Simulation summary

crystal; system; theory; remark; result
vacancy-compensated Be-doped Pca2₁ ZrO₂, Be on 6.25% of cation sites and vacancies on 3.12% of O sites; stress-free, one quasi-random Zr30Be2O62 cell; r2SCAN; -; "mean static permittivity (at fixed strain) 23.9; static permittivity along the long axis a (at fixed strain) 20.7; static permittivity along b (at fixed strain) 25.2; static permittivity along the polar axis c (at fixed strain) 25.6"
Ba-doped tetragonal (P42/nmc) ZrO₂ with Ba on 6.25% of cation sites and compensating vacancies on 3.12% of O sites; clamped to the polar phase's (001) plane at 0% biaxial strain, in its own lowest orientation, one quasi-random Zr30Ba2O62 cell; r2SCAN+rVV10; "this method missed its lab check; the tetragonal cell is distorted, and is tetragonal only on average; linear only in small fields"; "mean static permittivity (at fixed strain) 33.8; static permittivity normal to the film (at fixed strain, with its fourfold axis along the film's normal) 29.8; lowest principal static permittivity (at fixed strain) 27.8; middle principal static permittivity (at fixed strain) 34.5; highest principal static permittivity (at fixed strain) 39.1"
tetragonal (P42/nmc) ZrO2 with Ca on 3.12% of the cation sites, compensating vacancies on 1.56% of the O sites and uncompensated vacancies on 3.12% of the O sites; stress-free, one quasi-random Zr31CaO61 cell; r2SCAN; the same calculation in r2SCAN+rVV10 missed its lab check; "mean static permittivity (at fixed strain) 53.3; lowest principal static permittivity (at fixed strain) 20.1; middle principal static permittivity (at fixed strain) 62.0; highest principal static permittivity (at fixed strain) 78.0"
m-phase (P21/c) ZrO₂ containing 6.25 at.% Sr on a cation basis and compensating V_O on 3.12% of the O sites, with Sr successively filling adjacent cation planes parallel to (001) of the polar phase; stress-free, Zr30Sr2O62 cell; PBEsol; -; "mean static permittivity (at fixed strain) 20.4; lowest principal static permittivity (at fixed strain) 17.6; middle principal static permittivity (at fixed strain) 20.9; highest principal static permittivity (at fixed strain) 22.6"
Ge-doped monoclinic ZrO₂ (P21/c) with 6.25% of cation sites substituted; stress-free, one quasi-random Zr30Ge2O64 cell; r2SCAN+rVV10; -; "mean static permittivity (at fixed strain) 19.7; lowest principal static permittivity (at fixed strain) 16.7; middle principal static permittivity (at fixed strain) 20.3; highest principal static permittivity (at fixed strain) 22.3"
polar orthorhombic (Pca21) HfO₂; (011) film at +2% biaxial strain; r2SCAN; not checked against measurements; "mean static permittivity (at fixed strain) 24.1; static permittivity normal to the film (at fixed strain) 24.3; mean optical permittivity 4.69; static permittivity along the long axis a (at fixed strain) 20.5; static permittivity along b (at fixed strain) 26.2; static permittivity along the polar axis c (at fixed strain) 25.7"
rutile TiO2; (110) film strained 50% of the way to the lattice of SnO2, space group Ima2, the ideal rutile cell's axes a ≤ b, single domain at 0 K and fixed strain; r2SCAN+rVV10 with PBEsol's Born charges and ε∞; "this method missed its lab check; the cell is polar, so this may be a frozen ferroelectric's response; undoped rutile TiO2 comes out much too soft"; "mean static permittivity 303; static permittivity normal to the film 99.5; static permittivity along a 140; static permittivity along b 140; static permittivity along c 630"
Sc-doped monoclinic HfO₂ (P21/c) with Sc on 6.25% of cation sites and charge-compensating vacancies on 1.56% of O sites; stress-free, one quasi-random Hf30Sc2O63 cell; LDA; -; "mean static permittivity (at fixed strain) 17.2; lowest principal static permittivity (at fixed strain) 14.3; middle principal static permittivity (at fixed strain) 17.9; highest principal static permittivity (at fixed strain) 19.5"
TiO₂ in the rutile structure with Al on 2 of the Ti sites and 1 O site left vacant in 16 formula units; lowest arrangement found, (110) film strained 50% of the way to the lattice of SnO2, space group Cm, the ideal rutile cell's axes a ≤ b, single domain at 0 K and fixed strain; LDA; "the same calculation in r2SCAN+rVV10 missed its lab check; the rutile cell can't hold a distortion that may lower it; for one orientation of the dopants; the cell is polar, so this may be a frozen ferroelectric's response; undoped rutile TiO2 comes out much too soft"; "mean static permittivity 136; static permittivity normal to the film 41.6; static permittivity along a 121; static permittivity along b 121; static permittivity along c 166"
CaTiO₃ perovskite (2 N_O + 1 O vacancy per 8 f.u.); lowest arrangement found, stress-free, space group P1, pseudocubic axes a ≤ b ≤ c, single domain at 0 K and fixed strain; LDA; "the same calculation in r2SCAN+rVV10 missed its lab check; the cell is polar, so this may be a frozen ferroelectric's response; r2SCAN+rVV10 overestimates undoped CaTiO3's permittivity"; "mean static permittivity 111; static permittivity along a 90.9; static permittivity along b 82.3; static permittivity along c 161"
BaSnO₃ perovskite; (001) film at +3% biaxial strain, space group Fmmm, pseudocubic axes a ≤ b, single domain at 0 K and fixed strain; PBEsol; "not checked against measurements; its symmetry isn't settled; the gap is narrow, which makes responses unsure"; "mean static permittivity 25.3; static permittivity normal to the film 19.4; static permittivity along a 27.4; static permittivity along b 29.1; static permittivity along c 19.4"
Sr-doped monoclinic HfO₂ (P21/c) with Sr on 3.12% of cation sites and charge-compensating vacancies on 1.56% of O sites; clamped to the polar phase's (001) plane at -3% biaxial strain, in its own lowest orientation, one quasi-random Hf31SrO63 cell; r2SCAN; not checked against measurements; "mean static permittivity (at fixed strain) 16.9; static permittivity normal to the film (at fixed strain, with its long axis along the film's normal and its twofold axis in the film's plane) 14.9; mean optical permittivity 4.55; lowest principal static permittivity (at fixed strain) 14.4; middle principal static permittivity (at fixed strain) 17.8; highest principal static permittivity (at fixed strain) 18.5"
tetragonal (P42/nmc) HfO2 with Ca on 3.12% of the cation sites and compensating vacancies on 1.56% of the O sites; clamped to the polar phase's (001) plane at 0% biaxial strain, in its own lowest orientation, one quasi-random Hf31CaO63 cell; LDA; "the same calculation in r2SCAN+rVV10 missed its lab check; linear only in small fields; functionals disagree widely"; "mean static permittivity (at fixed strain) 71.9; static permittivity normal to the film (at fixed strain, with its fourfold axis in the film's plane) 100.8; lowest principal static permittivity (at fixed strain) 19.5; middle principal static permittivity (at fixed strain) 94.1; highest principal static permittivity (at fixed strain) 102.1"
polar o-ZrO₂ co-doped on the cation sublattice with In (3.12%) and Ta (3.12%); stress-free, one quasi-random Zr30InTaO64 cell; r2SCAN; -; "mean static permittivity (at fixed strain) 25.9; static permittivity along the long axis a (at fixed strain) 21.9; static permittivity along b (at fixed strain) 28.2; static permittivity along the polar axis c (at fixed strain) 27.7"
anatase TiO₂:Lu,F (1 Lu replacing Ti, 1 F replacing O, 8-formula-unit cell); lowest arrangement found, stress-free, space group Cmm2, the ideal anatase cell's axes a ≤ b, single domain at 0 K and fixed strain; LDA; the same calculation in r2SCAN+rVV10 missed its lab check; "mean static permittivity 48.7; static permittivity along a 39.1; static permittivity along b 84.8; static permittivity along c 22.2"
polar orthorhombic (Pca21) HfO2 with Gd on 12.5% of the cation sites and compensating vacancies on 3.12% of the O sites; (001) film at 0% biaxial strain, one quasi-random Hf28Gd4O62 cell; r2SCAN; not checked against measurements; "mean static permittivity (at fixed strain) 22.2; static permittivity normal to the film (at fixed strain) 24.1; mean optical permittivity 4.59; static permittivity along the long axis a (at fixed strain) 19.5; static permittivity along b (at fixed strain) 23.0; static permittivity along the polar axis c (at fixed strain) 24.1"
Ge-substituted ZrO₂ with the tetragonal P42/nmc structure and an Ge cation fraction of 6.25%; clamped to the polar phase's (001) plane at +1% biaxial strain, in its own lowest orientation, one quasi-random Zr30Ge2O64 cell; LDA; "the same calculation in r2SCAN+rVV10 missed its lab check; the tetragonal cell is distorted, and is tetragonal only on average"; "mean static permittivity (at fixed strain) 34.1; static permittivity normal to the film (at fixed strain, with its fourfold axis in the film's plane) 40.6; lowest principal static permittivity (at fixed strain) 19.7; middle principal static permittivity (at fixed strain) 36.6; highest principal static permittivity (at fixed strain) 46.0"
Hf₀.₅Zr₀.₅O₂ (Pca2₁) doped with Ti at 6.25% of the cation sublattice; (111) film at -3% biaxial strain, one quasi-random Hf15Zr15Ti2O64 cell; LDA; not checked against measurements; "mean static permittivity (at fixed strain) 22.8; static permittivity normal to the film (at fixed strain) 24.8; mean optical permittivity 5.50; static permittivity along the long axis a (at fixed strain) 19.9; static permittivity along b (at fixed strain) 24.4; static permittivity along the polar axis c (at fixed strain) 24.1"
monoclinic (P21/c) Hf0.5Zr0.5O2 with Sc on 6.25% of the cation sites and compensating vacancies on 1.56% of the O sites; clamped to the polar phase's (111) plane at -1% biaxial strain, in its own lowest orientation, one quasi-random Hf15Zr15Sc2O63 cell; r2SCAN+rVV10; "not checked against measurements; the monoclinic phase is strongly distorted"; "mean static permittivity (at fixed strain) 22.6; static permittivity normal to the film (at fixed strain, with its long axis at about 55° to the film's normal, its twofold axis at about 55° to the film's normal and the normal within its acute angle) 21.8; mean optical permittivity 4.69; lowest principal static permittivity (at fixed strain) 16.3; middle principal static permittivity (at fixed strain) 22.1; highest principal static permittivity (at fixed strain) 29.5"
Hf₀.₅Zr₀.₅O₂ in the tetragonal P42/nmc phase with 12.5% indium and 12.5% tantalum substitution on the cation sublattice; stress-free, one quasi-random Hf12Zr12In4Ta4O64 cell; PBEsol; "the same calculation in r2SCAN+rVV10 missed its lab check; the tetragonal cell is distorted, and is tetragonal only on average; linear only in small fields"; "mean static permittivity (at fixed strain) 65.9; lowest principal static permittivity (at fixed strain) 20.2; middle principal static permittivity (at fixed strain) 67.0; highest principal static permittivity (at fixed strain) 110.6"
polar orthorhombic (space group No. 29) ZrO₂ with Al on 6.25% of cation sites, compensating V_O on 1.56% and uncompensated V_O on 3.12% of O sites; stress-free, one quasi-random Zr30Al2O61 cell; r2SCAN; not checked against measurements; "mean static permittivity (at fixed strain) 26.4; mean optical permittivity 5.38; static permittivity along the long axis a (at fixed strain) 21.6; static permittivity along b (at fixed strain) 28.3; static permittivity along the polar axis c (at fixed strain) 29.2"
monoclinic (P21/c) HfO2 with La on 6.25% of the cation sites, Sc on 6.25% of the cation sites and compensating vacancies on 3.12% of the O sites; stress-free, one quasi-random Hf28La2Sc2O62 cell; HSE06; -; "mean static permittivity (at fixed strain) 17.5; lowest principal static permittivity (at fixed strain) 15.0; middle principal static permittivity (at fixed strain) 18.0; highest principal static permittivity (at fixed strain) 19.3"
monoclinic (P21/c) ZrO2 with Sn on 18.8% of the cation sites; stress-free, one quasi-random Zr26Sn6O64 cell; PBEsol; -; "mean static permittivity (at fixed strain) 20.7; lowest principal static permittivity (at fixed strain) 16.6; middle principal static permittivity (at fixed strain) 21.0; highest principal static permittivity (at fixed strain) 24.5"
Ga-doped tetragonal (P42/nmc) ZrO₂ with Ga on 6.25% of cation sites and compensating vacancies on 1.56% of O sites; clamped to the polar phase's (001) plane at 0% biaxial strain, in its own lowest orientation, one quasi-random Zr30Ga2O63 cell; r2SCAN+rVV10; this method missed its lab check; "mean static permittivity (at fixed strain) 42.8; static permittivity normal to the film (at fixed strain, with its fourfold axis in the film's plane) 55.4; lowest principal static permittivity (at fixed strain) 18.6; middle principal static permittivity (at fixed strain) 54.1; highest principal static permittivity (at fixed strain) 55.8"